First-principles data

harmonic transition-state theory on rev-vdW-DF2 predicts that the surface reaction CH3CH_ads → CH3C_ads + H_ads on single-crystal W(110) (remark: this method missed its lab check on barriers) has a 300 °C reverse rate constant per site at unit coverages, log10(k/s⁻¹) of 3.3.

harmonic transition-state theory on r²SCAN+rVV10//rev-vdW-DF2 predicts that the decomposition of surface-bound Ti(C2H5)Cl3 to surface-bound TiCl3 and C2H5 on aluminum-terminated Al3Ti(110) (remark: the same calculation in rev-vdW-DF2 missed its lab check on barriers; may include the slab's own magnetism) has a 300 °C reverse rate constant per site at unit coverages, log10(k/s⁻¹) of 10.1.

harmonic transition-state theory on RPBE//rev-vdW-DF2 gives the reaction HCl* → Cl* + H* on Mo(110) precovered with 5.3 C per nm² (1.12 nm² cell) (remark: the surface itself rearranges; the layer rearranges into a lower form than its reference; the layer has a lower arrangement that the search missed; the saddle is mainly another motion than the bond's breaking) a 300 °C reverse rate constant per site at unit coverages, log10(k/s⁻¹) of -7.5.

harmonic transition-state theory on r²SCAN+rVV10//rev-vdW-DF2 gives CH3CH(CH3)O* decomposition to CH3C(CH3)O* + H* on the Si termination of C49-TiSi2(021) in the a < c < b cell setting (remark: the same calculation in rev-vdW-DF2 missed its lab check on barriers; the surface itself rearranges) a 300 °C reverse rate constant per site at unit coverages, log10(k/s⁻¹) of 3.9.

harmonic transition-state theory on optB88-vdW//rev-vdW-DF2 predicts that the reaction Mo((CH3)3CN)(NH2)* → Mo((CH3)3CNH)(NH)* on Mo/N-terminated β-Mo2N(001) (remark: the same calculation in rev-vdW-DF2 missed its lab check on barriers; a much lower path may exist) has a log10 of the reverse rate constant in s⁻¹ at 300 °C of -5.1.

harmonic transition-state theory on optB88-vdW//rev-vdW-DF2 predicts that the conversion of adsorbed AlH(CH3)2Cl and adsorbed TaCl4 into adsorbed Al(CH3)2Cl and adsorbed TaHCl4 on Al-terminated Al3Ta(110) (remark: the same calculation in rev-vdW-DF2 missed its lab check on barriers; the barrier may be too low, as DFT didn't follow the whole path; a much lower path may exist) has a 300 °C reverse rate constant per site at unit coverages, log10(k/s⁻¹) of 2.6.

harmonic transition-state theory on r²SCAN+rVV10//rev-vdW-DF2 gives splitting of adsorbed CN into adsorbed carbon and adsorbed N on Si-terminated CoSi2(111) (remark: the same calculation in rev-vdW-DF2 missed its lab check on barriers; the surface itself rearranges; a much lower path may exist) a 300 °C reverse rate constant per site at unit coverages, log10(k/s⁻¹) of 5.0.

harmonic transition-state theory on r²SCAN+rVV10//rev-vdW-DF2 predicts that the reaction SiIN(CH3)2* → SiN(CH3)2* + I* on Si-terminated TaSi2(10-12) (remark: the same calculation in rev-vdW-DF2 missed its lab check on barriers; the surface itself rearranges) has a 300 °C reverse rate constant per site at unit coverages, log10(k/s⁻¹) of 3.6.